## Al4InN2P3(11-20) surface (space group R3m), thickness t = 7.3 Å
DFT (LDA) results
E_vac − E_CBM: 4.5 eV

## CuNiCoTi(110) surface (space group P4mm), thickness t = 8.4 Å
AM05 results
remark: doubtful: it includes the strain energy of another functional's geometry
surface formation energy: 2.3 J/m2

## LiAlPb2O6 (space group R3)
DFT (r2SCAN) results
cell parameter a: 5.293 Å
c lattice constant: 14.16 Å

## Al11Ti5 (space group P4mm)
DFT-PBEsol results
N(E) within ~0.4 eV of E_F: 0.473 states/eV per atom